Calculated properties

We ran revTPSS on FePt intermetallic (space group R-3m) (remark: doubtful: it includes the strain energy of another functional's geometry) and found that its energy per atom referenced to the CsCl-type structure is -58.35 meV per atom.
We ran PET-MAD-S 1.6 (machine-learned potential) on B33 CuZr and found that its energy per atom referenced to the CsCl-type structure is -44.71 meV per atom.
When CsCl-type MgY (initial space group: Pmma) is calculated with WC (remark: doubtful: it includes the strain energy of another functional's geometry), the energy per atom referenced to the CsCl-type structure is 0.32 meV per atom.